{"formula": "trigonal AlInSi2Te6", "sg": "P312, No. 149", "xc": "MACE-MPA-0+D3(BJ) (machine-learned potential)", "volume [Å³ per atom]": 29.9}
{"formula": "orthorhombic TaNiB", "sg": "Cmcm, No. 63", "xc": "MACE-MPA-0 (machine-learned potential)", "volume [Å³ per atom]": 11.1}
{"formula": "trigonal LaBiGeN2O2", "sg": "P3m1, No. 156", "xc": "DFT (PBEsol)", "volume [Å³ per atom]": 17.5}
{"formula": "Cu2B2S3Se", "sg": "Pc", "case": "+1.5% uniaxial strain along [100]", "xc": "PET-MAD-S 1.6 (machine-learned potential)", "volume [Å³ per atom]": 14.9}